Within r²SCAN, orthorhombic Fe2SiN3 (space group Cmc21) is found to have a theoretical bandgap of 0.0 eV.
Within HSE06, cubic Li2BaSrH6 (space group Fm-3m) is found to have a theoretical bandgap of 3.1 eV.
Within HSE06, tetragonal magnesium tetraphosphide (MgP4) (space group P41212) is found to have a theoretical bandgap of 2.1 eV.
tetragonal CrMoO4 (space group P-421m) was studied in HSE06, where its theoretical bandgap equals 1.5 eV.
monoclinic RbAg3S2 (space group C2/m) was studied in HSE06, where its theoretical bandgap equals 1.1 eV.
Within HSE06, orthorhombic Rb2InGaH4 (space group Pmma) is found to have a theoretical bandgap of 1.0 eV.
Within DD-r2SCANH with spin-orbit coupling, hexagonal PaO2Cl (space group P63/mmc) is found to have a theoretical bandgap of 4.5 eV.
Li7Pr2C (space group C2/m) was studied in r2SCAN+rVV10 (remark: 4f levels left out), where its theoretical bandgap equals 0.0 eV.
monoclinic NaLu2HF6 (space group Cm) was studied in r²SCAN, where its theoretical bandgap equals 6.3 eV.
Within r2SCAN+U, orthorhombic RbZnNiF6 (space group Imma) is found to have a theoretical bandgap of 1.1 eV.
Experiment gives Li2SnS3 (C2/c) a band gap of 2.38 eV (monoclinic). Within an optimally tuned hybrid with spin-orbit coupling, monoclinic Li2SnS3 (space group C2/c) is found to have a theoretical bandgap of 2.8 eV.
Within HSE06, trigonal SrZn2As2 (space group P-3m1) is found to have a theoretical bandgap of 1.1 eV.
Within DD-r2SCANH with spin-orbit coupling, Sr2ScSbO6 (space group P21/c) is found to have a theoretical bandgap of 7.1 eV.
monoclinic KTlF4 (space group P2/c) was studied in DD-r2SCANH with spin-orbit coupling, where its theoretical bandgap equals 6.9 eV.
Within an optimally tuned hybrid, orthorhombic lithium tetrafluoroborate (LiBF4) (space group Cmcm) is found to have a theoretical bandgap of 15.3 eV.
Within HSE06, CsGaS2-mC16 (space group C2/c) is found to have a theoretical bandgap of 4.4 eV.
Within r2SCAN+rVV10, RbKCuBr4 (space group P21) is found to have a theoretical bandgap of 1.0 eV.
LiRaF3 (space group P4/nmm) was studied in r2SCAN0, where its theoretical bandgap equals 9.9 eV.
RbTlCa2F6 (space group Fm-3m) was studied in DD-r2SCANH with spin-orbit coupling, where its theoretical bandgap equals 8.5 eV.
Within r2SCAN+rVV10, cubic cobalt phosphoselenide (CoPSe) (space group P213) is found to have a theoretical bandgap of 1.1 eV.
monoclinic rhodium vanadate (RhVO4) (space group Cm) was studied in HSE06, where its theoretical bandgap equals 1.1 eV.
Sc2ZrSe4S (space group C2/m) was studied in HSE06, where its theoretical bandgap equals 1.0 eV.
Within HSE06, monoclinic thorium triselenide (ThSe3) (space group P21/m) is found to have a theoretical bandgap of 1.9 eV.
Within r2SCAN+U+rVV10, monoclinic CdMnWI7 (space group C2/m) is found to have a theoretical bandgap of 2.7 eV.